rev-vdW-DF2 gives the dissociation of adsorbed HCHO to adsorbed CH2 and O on Mo(110) with 2.3 preadsorbed acetylacetonate ligands per nm² (1.75 nm² cell, acac: acetylacetonate) (remark: this method missed its lab check on clean surfaces' barriers; the layer has a lower arrangement that the search missed; the clean surface's cell may differ in width) an E_TS(covered) − E_TS(clean), both relative to the gas phase of 0.48 eV. RPBE//rev-vdW-DF2 predicts that the reaction Ru(C6H6)(tmm)* → Ru(cyclo[CCHCHCHCHCH])(tmm)* + H* on Ru(0001) precovered with 3.1 tmm per nm² (1.59 nm² cell, tmm: trimethylenemethane) (remark: the barrier may be too high, as the path starts above the reactants' lowest state; it binds differently on the clean surface) has an E_TS(covered) − E_TS(clean), both relative to the gas phase of 2.92 eV. RPBE//rev-vdW-DF2 gives the reaction CH3OH* → CH3O* + H* on Rh(111) precovered with 1.3 hfac per nm² (1.57 nm² cell, hfac: hexafluoroacetylacetonate) (remark: the barrier may be too high, as the path starts above the reactants' lowest state; the clean surface's cell may differ in width) an E_TS(covered) − E_TS(clean), both relative to the gas phase of 0.08 eV. optB88-vdW//rev-vdW-DF2 predicts that the reaction Ir(hfac)(CO)2* → Ir(CO)2* + hfac* on Ir(111) precovered with 4.3 C2H5 per nm² (1.61 nm² cell, hfac: hexafluoroacetylacetonate) (remark: the same calculation in rev-vdW-DF2 missed its lab check on clean surfaces' barriers; the barrier may be too high, as the path starts above the reactants' lowest state; the clean surface's value is doubtful) has an E_TS(covered) − E_TS(clean), both relative to the gas phase of 2.23 eV. rev-vdW-DF2 gives dissociation of adsorbed SiH3N(CH3)2 into adsorbed N(CH3)2 and SiH3 on the Si-terminated (112) surface of tetragonal MoSi2 carrying 2.4 (CH3)3CN per nm² (1.65 nm² cell) (remark: this method missed its lab check on clean surfaces' barriers; DFT didn't follow the whole path; it binds differently on the clean surface; the clean surface's cell may differ in width) an E_TS(covered) − E_TS(clean), both relative to the gas phase of 1.70 eV. optB88-vdW//rev-vdW-DF2 gives the decomposition of SiH2I2* to SiH2I* + I* over silicon-terminated NbSi2(10-12) with preadsorbed bromine (6.5 atoms/nm²) (1.53 nm² cell) (remark: the same calculation in rev-vdW-DF2 missed its lab check on clean surfaces' barriers; the surface itself rearranges; the layer rearranges into a higher form than its reference, and a lower one may exist; the barrier may be too low, as DFT didn't follow the whole path; it binds differently on the clean surface) an E_TS(covered) − E_TS(clean), both relative to the gas phase of 2.57 eV. optB88-vdW//rev-vdW-DF2 gives the surface reaction Si2H6* → SiH3SiH2* + H* over NiSi(111) (Ni/Si termination) at an iPr-dad coverage of 0.6 per nm² (1.54 nm² cell, iPr-dad: 1,4-diisopropyl-1,4-diazabutadiene) (remark: the same calculation in rev-vdW-DF2 missed its lab check on clean surfaces' barriers; the clean surface's value is doubtful; the clean surface's cell may differ in width) an E_TS(covered) − E_TS(clean), both relative to the gas phase of 0.03 eV. rev-vdW-DF2 predicts that the reaction AlH(CH3)2* → Al(CH3)2* + H* on Al/Sc-terminated Al3Sc(111) precovered with 3.0 (Cp) per nm² (2.03 nm² cell) (remark: this method missed its lab check on clean surfaces' barriers; the surface itself rearranges; may include a further rebuilding of the surface; the clean surface was searched harder than the layer; the clean surface's cell may differ in width) has an E_TS(covered) − E_TS(clean), both relative to the gas phase of 0.42 eV.